According to optB88-vdW on rev-vdW-DF2 geometries, an ordered monolayer of the phosphonic acid C8H19O3P (R-PO(OH)2 → RPO3* + H2, R = octyl) on unmodified copper (111) (remark: not checked against measurements; a small difference, which magnifies errors; at one density or more, includes a rearrangement of the surface) has an energy change per molecule added on taking the packing density from 4.55 to 5.21 per nm² (negative if energy is released) of -0.4 eV.
According to transition-state theory on optB88-vdW//r2SCAN+rVV10, the reaction [C4H9S]* + Hf(MeCp)2Me(OMe) → Me* + [C4H9S]Hf(MeCp)2(OMe) (Hf(MeCp)2Me(OMe) = methoxo(methyl)bis(methylcyclopentadienyl)hafnium) at a full inhibitor layer of butanethiol (bound by BuSH → C4H9S* + ½ H2; 5.7 per nm²), less one molecule per cell, on bare Ru(0001) (1.57 nm² cell, gas at 10 Pa) (remark: not checked against measurements; from a constrained structure, not a true saddle; with estimated vibrations) has a log k (base 10, k in s⁻¹) for the surface reaction from the adsorbed state at 250 °C of -26.3.
At the LAK on r2SCAN geometries level, a Zn atom (bonded to 4 O; 3.36 Å from the defect) at interstitial H (charge -1; as a hydroxyl; nearest metals Ga at 2.4 Å, Zn at 2.6 Å, In at 2.6 Å, Ga at 3.0 Å and Ga at 3.1 Å) in low-density amorphous InGaZnO4 (4.75 g/cm³) (remark: such values missed their lab check; a learned potential made the glass; metals trap two of the electrons, and in HSE06 such forms are almost never as stable as charge +1; includes a lasting rearrangement of the glass) shows a ⁶⁷Zn quadrupole coupling constant (C_Q) of 6.9 MHz.
According to r2SCAN-D4/SMD//B3LYP-D4, the wet-etch step in which HF and H3O⁺ in water jointly break the In-N bond of the InN cluster model In(OH)2(H2O)-NHIn(OH)2(H2O) (extra explicit H2O: 3, etchant: 1 mol/L, preassociated, pathway: metal binds incoming ligand first) (remark: this method missed its lab check; includes the metal's uptake of water; the metal may hold too few waters; forms with a further bridge, which can be much lower, were left out) has a Gibbs free energy of association of the separated reactants into the reactant complex at 25 °C of -115.4 kJ/mol, a Gibbs free energy of the first transition state (In-F bond formation) relative to the separated reactants at 25 °C of -93.9 kJ/mol, a relative Gibbs energy ΔG of the intermediate (bond uncleaved, incoming non-water group bound to the metal, 25 °C, separated reactants as zero) of -129.1 kJ/mol, a free energy of the second transition state (In–N bond breaking and hydrogen transfer) with respect to the isolated reactants at 25 °C of -62.9 kJ/mol and a Gibbs free energy of the product complex relative to the separated reactants at 25 °C of -116.0 kJ/mol.
At the r2SCAN-D4//ωB97X-D3(BJ) level, the gas-phase electron-impact dissociative ionization e + RuBr4 → RuBr3⁺ + Br + 2e (remark: not checked against measurements; a ground state's spin is unsure) shows a thermochemical threshold at 0 K of 11.09 eV.
At the detailed balance with unit sticking on optB88-vdW//rev-vdW-DF2 level, CH3 adsorbed on Co/Si-terminated CoSi2(110) (remark: the same calculation in rev-vdW-DF2 missed its lab check on binding energies) shows a desorption rate constant at 200 °C, log10(k/s⁻¹) of -6.6, a desorption rate constant at 300 °C, log10(k/s⁻¹) of -2.6 and a desorption rate constant at 400 °C, log10(k/s⁻¹) of 0.2.
At the r2SCAN+rVV10 level, the reaction GaCH3(g) → GaCH3* (adsorption of a growth species) on clean AlAs (110) facet (1.36 nm² surface cell) (remark: not checked against measurements) shows an E_ads (negative for exothermic adsorption) of -1.95 eV.
According to r2SCAN+rVV10//rev-vdW-DF2, Ta(CH3)2NCl2(a) + H(a) → Ta(CH3)NCl2(a) + CH4(a) on an ε-TaN(10-11) slab terminated by N atoms (remark: this method puts whole depositions too far uphill) has a reaction energy with each species adsorbed separately of -0.14 eV.